Calculated properties

- B₂NP (space group P3m1), +2% (101̄0) biaxial strain: HSE06 minimum optical phonon frequency ω_min at the Γ point (imaginary modes negative) 296.6 cm⁻¹